Compound; Space group; Case; Theory; Calculated band-gap energy [eV]; experiment
LaLuO3 (lanthanum lutetium oxide); C2/m; -; HSE06@PBE; 5.68; LaLuO3 (perovskite, Pnma): optical gap = 5.6 eV
Hg2Zn2SeSTe2; Pmm2; -; DFT-LDA; 0.00; -
AuCu3-type Sn3Th; -; ε_biax = -3% in the (001) plane, all other strains zero; DFT (PBEsol); 0.00; unstrained Sn3Th (L1_2, Pm-3m): band gap = 0 eV (a metal, no gap)
VTaO5; P2/m; -; DFT (PBE); 0.96; -